{"formula": "4H-SiC", "case": "Cᵢ–Sc_{Si} pair, 4H polytype, charge -2, spin 1/2, on the quasi-cubic site of Si, about Cs symmetry, nucleus: Si with 4 C at 1.73 to 1.88 Å, 1.73 Å from the atom with the most spin, mean of 2 alike", "xc": "r2SCAN on HSE06 geometries", "remark": "the isotropic part lacks core polarization", "Si-29 contact hyperfine constant [MHz]": 14.3, "²⁹Si dipolar hyperfine coupling T (A∥ = a_iso + 2T) [MHz]": -1.18}